Computed values

formula & symmetry & case & functional & remark & largest shift of a host atom [Å] \\
\hline
BaFeO6I & P312 & neutral Ba interstitial, 27-atom cell & r2SCAN meta-GGA & not the ground state & 0.469 \\
trigonal Nb2W2S7Te & P3m1, trigonal & neutral interstitial oxygen atom, 36-site supercell & r²SCAN+D3(BJ) & doubtful: the cells may differ in a second way, such as a distortion that only some of them made, so their differences needn't come from the stated change & 1.473 \\
cubic MgNi2Al & Fm-3m, cubic & neutral interstitial carbon atom, 32-site supercell & r2SCAN meta-GGA & - & 0.288 \\
cubic Cr2Ir & Fd-3m, cubic & neutral interstitial oxygen atom, 24-site supercell & r2SCAN meta-GGA & - & 0.366 \\
Zr2TiN & Immm & neutral Ti interstitial, 36-atom cell & r2SCAN meta-GGA & - & 0.977 \\
trigonal SrSiV2O8 & P-3, trigonal & neutral interstitial copper atom, 36-site supercell & r2SCAN meta-GGA & - & 0.440 \\
triclinic Y4PtGa3 & P1, triclinic & neutral platinum interstitial, 32-site supercell & r2SCAN meta-GGA & - & 0.267 \\
hexagonal Ti3VC2 & P63/mmc, hexagonal & neutral vanadium antisite on the titanium site (6-fold site), 48-site supercell & r2SCAN meta-GGA & doubtful: the cells may differ in a second way, such as a distortion that only some of them made, so their differences needn't come from the stated change & 0.204 \\
TiV4Mo3 & P4/mmm & neutral Ti-on-V antisite, 32-atom cell & r2SCAN meta-GGA & - & 0.061 \\
LaTa4O12 & Im-3m & neutral La interstitial, 34-atom cell & r2SCAN meta-GGA & - & 0.276 \\
triclinic BaSc2Se4O12 & P-1, triclinic & neutral selenium interstitial, 38-site supercell & r2SCAN meta-GGA & - & 1.150 \\
cubic Ba2ZrTiO6 & Fm-3m, cubic & neutral interstitial fluorine atom, 30-site supercell & r2SCAN meta-GGA & - & 1.053 \\
trigonal Cs2SrMnBr6 & P-3m1, trigonal & neutral bromine interstitial, 30-site supercell & r2SCAN meta-GGA & - & 0.823 \\
trigonal Ba3Ti2MnO9 & P-3m1, trigonal & neutral manganese antisite on the titanium site, 45-site supercell & r2SCAN meta-GGA & doubtful: the cells may differ in a second way, such as a distortion that only some of them made, so their differences needn't come from the stated change & 0.120 \\
Rh3Ge2 & P-3m1 & neutral H interstitial, 30-atom cell & r2SCAN meta-GGA & - & 0.092 \\
monoclinic CdZn3S3Te & Cm, monoclinic & neutral cadmium interstitial, 32-site supercell & r2SCAN meta-GGA & - & 1.359 \\
trigonal LiSr3Ru2O9 & P-3, trigonal & neutral interstitial hydrogen atom, 45-site supercell & r2SCAN meta-GGA & - & 0.219 \\
Mg3Pt12Ag & P4/mmm & neutral N interstitial, 32-atom cell & r2SCAN meta-GGA & - & 0.378 \\
Sr2CuO2ClI & I4mm & neutral O vacancy, 35-atom cell & r2SCAN meta-GGA & - & 0.180 \\
tetragonal La6YS8 & I4/mmm, tetragonal & neutral yttrium interstitial, 30-site supercell & r2SCAN meta-GGA & - & 0.147 \\
trigonal NbWIrO9 & P3, trigonal & neutral oxygen interstitial, 36-site supercell & r2SCAN meta-GGA & doubtful: the result may have an error that comes from the set-up or the analysis & 1.192 \\
rhombohedral Sc2BiTe & R3m, rhombohedral & neutral interstitial carbon atom, 28-site supercell & r2SCAN meta-GGA & - & 0.564 \\
triclinic GaPO2S2 & P1, triclinic & neutral interstitial copper atom, 36-site supercell & HSE06 hybrid DFT & - & 0.732 \\
chalcopyrite CuTlS2 & I-42d, tetragonal & neutral thallium antisite on the sulfur site, 32-site supercell & r2SCAN meta-GGA & - & 0.746 \\
trigonal Cs2NaMnH6 & P-3m1, trigonal & neutral cesium interstitial, 60-site supercell & r2SCAN meta-GGA & - & 1.324 \\
tetragonal Pb3Sn2SSe4 & I4/mmm, tetragonal & neutral lead antisite on the tin site, 30-site supercell & r2SCAN meta-GGA & doubtful: the cells may differ in a second way, such as a distortion that only some of them made, so their differences needn't come from the stated change & 0.171 \\
monoclinic Pt3Ag & C2/m, monoclinic & neutral interstitial oxygen atom, 36-site supercell & r2SCAN meta-GGA & - & 0.444 \\
tetragonal La2Pt2Pd4B & I4/mmm, tetragonal & neutral lanthanum interstitial, 36-site supercell & r2SCAN meta-GGA & - & 2.138 \\
trigonal Mg2Al2Se3Te2 & P-3m1, trigonal & neutral magnesium antisite on the aluminum site, 63-site supercell & r²SCAN+D3(BJ) & - & 0.142 \\
trigonal Sn2Pt3S2Se8 & P3m1, trigonal & neutral selenium interstitial, 45-site supercell & r²SCAN+D3(BJ) & - & 0.639 \\
trigonal SnGe5 & P3m1, trigonal & neutral germanium monovacancy (site 3 of 10), 48-site supercell & r2SCAN meta-GGA & - & 2.358 \\
monoclinic Ba3Pd2Ag7 & C2/m, monoclinic & neutral silver interstitial, 36-site supercell & DFT (PBEsol) & - & 3.421 \\